compound  case  functional  result
Al(CH3CH(CH2)CH3)(hfac) adsorbed on Al-terminated θ-CuAl2(001)  hfac: hexafluoroacetylacetonate  rev-vdW-DF2  adsorption-induced work function change at a coverage of one adsorbate per 1.83 nm² 0.18 eV; largest harmonic frequency of the adsorbed species 3091 cm^-1
Al(NMe2)3 adsorbed on bare RuAl(110)  molecular adsorption, coverage 1.00 nm⁻²  r²SCAN+rVV10  Φ(with adsorbate) − Φ(without adsorbate) -1.30 eV
CH₃NCH adsorbed on the Al-terminated Al₃Ti(110) surface  -  rev-vdW-DF2  adsorption-induced work function change at a coverage of one adsorbate per 1.4 nm² -0.31 eV; largest harmonic frequency of the adsorbed species 2997 cm^-1
PH₃ on the bare aluminum (111) surface  molecular adsorption, coverage 0.91 nm⁻²  r²SCAN+rVV10  Φ(with adsorbate) − Φ(without adsorbate) -0.62 eV